Computed values

Task: estimate the r²SCAN result for a neutral S monovacancy (V(S)) in CdZn₃S₄ in No. 215.
Answer: vacancy-induced Δμ_tot 0.00 μ_B

Task: estimate the r²SCAN result for a neutral O monovacancy (V(O)) in Ba₃SrRu₂O₉ in No. 15.
Answer: vacancy-induced Δμ_tot 0.00 μ_B